Calculated properties

Calculations on Sn2MnI6 (P-31m) with r²SCAN+U+rVV10 yield a minimum Mn–I interatomic distance of 2.95 Å and a minimum Sn–I interatomic distance of 3.17 Å.

Calculations on CaRhPd2Ga4 (R-3m) with r2SCAN meta-GGA yield an optical dielectric constant (real part, 633 nm) of -3.2 and a dielectric loss factor ε″ at 633 nm wavelength of 12.

Calculations on Li7Sr2CuN4 (Imm2) with r2SCAN meta-GGA yield a minimum Cu–N interatomic distance of 1.85 Å, a minimum Li–N interatomic distance of 1.86 Å and a minimum Sr–N interatomic distance of 2.62 Å.

With r²SCAN+U, we obtain for V3HfO9 (Cc) an electron band mass of 1.40 m_0.

With r2SCAN meta-GGA, we obtain for Ba2AuZn (Amm2) a reflectance at a wavelength of 450 nm of 40 %, a reflectance at a wavelength of 550 nm of 59 %, a reflectance at a wavelength of 633 nm of 69 % and a reflectance at a wavelength of 650 nm of 70 %.

With r²SCAN+rVV10 shifted to the HSE06 gap, we obtain for BaPb3Te4 (Cmmm) a refractive index na at 589 nm of 5.96, a refractive index nb at 589 nm of 5.82 and a refractive index nc at 589 nm of 6.01.

Calculations on Fe2AgKCl8 (P-3m1) with r²SCAN+U+rVV10 yield a net spin moment of 0.00 μ_B/atom.

With r2SCAN meta-GGA, we obtain for UMg2TeO8 (Cmmm) an E_hull of 40 meV atom⁻¹, an E_coh per atom of 5.29 eV/atom, a mass density of 6.35 g/cc and a formation energy E_f calculated with spin–orbit coupling (SOC) of -2.478 eV/atom.

Calculations on MnMgS2 (R3m) with r2SCAN meta-GGA yield a volume of 22.1 A^3/atom.

Calculations on TiK4S4 (P42/nmc) with r²SCAN+rVV10 yield an E_hull of 13 meV atom⁻¹, an E_coh per atom of 3.88 eV/atom and a mass density of 2.11 g/cc.

Calculations on Pd2ErSi (Pnma) with r2SCAN meta-GGA (remark: 4f levels left out) yield a calculated band-gap energy of 0.00 eV.

Calculations on IrSrBa6 (C2/c) with r2SCAN meta-GGA yield a total DOS at the Fermi energy calculated with SOC of 0.79 per eV per atom.

With HSE06 hybrid DFT, we obtain for KRuIO6 (P312) a calculated band-gap energy of 1.87 eV.

With r2SCAN meta-GGA, we obtain for SnGa2Ba (Pnma) a formation energy per atom of -0.51 eV/atom.

With r²SCAN+rVV10, we obtain for FeC6O2N6H8 (C2/m) a magnetic ordering temperature in the mean-field approximation of 6.2 K and a θCW of -4.7 K.

With r2SCAN meta-GGA, we obtain for Co3V2Si (P63/mmc) a ⟨ε2^inter⟩ (800–2500 nm) of 44.

Calculations on PaCsBr6 (R-3m) with r²SCAN with spin–orbit coupling yield a r2SCAN Eg w/ SOC of 1.97 eV.

With r²SCAN+rVV10, we obtain for GeTaS3 (Pnma) a maximum ρλ over the transport axes of 456 ×10⁻¹⁶ Ω m².

Calculations on PdTaHf2 (P4/mmm) with r2SCAN meta-GGA yield a modulus of rigidity of 46.1 GPa, an E-modulus of 126 GPa, a Poisson's coefficient ν of 0.36, a mass density of 14.1 g/cc, an inverse volume compressibility of 152 GPa and an AU of 3.4.

Calculations on ZrAg2S3 (C2/m) with r²SCAN shifted to the HSE06 gap yield a calculated onset–gap separation (E_onset − E_gap) of 0.17 eV, an E_onset (direct absorption, α = 10/μm) of 2.77 eV, an optical absorption coefficient for vertical transitions at a wavelength of 589 nm of 3.7 per μm and an ideal PCE at 0.5 μm absorber thickness (direct transitions only) of 24.4 %.

With r2SCAN meta-GGA, we obtain for Sn4GaIn4 (P2/m) a total DOS at the Fermi energy calculated with SOC of 0.50 per eV per atom.

With r²SCAN+rVV10, we obtain for NpRb3S4 (P2/c) a mean Rb Bader volume of 29.0 Å³, a mean Np Bader volume of 18.7 Å³ and a mean S Bader volume of 35.0 Å³.

Calculations on C6H4N2S3 (Cc) with r²SCAN+rVV10 yield an electron effective mass along the a axis of 1.9 m_0, an effective mass of electrons along the ab-plane normal of 13 m_0 and a conduction-band effective mass along b of 26 m_0.

With r2SCAN meta-GGA, we obtain for Ca2Ru2Ge2C (C2/m) an imaginary part of the interband dielectric function at 3 eV of 12 and an imaginary part of the interband dielectric function at 5 eV of 6.4.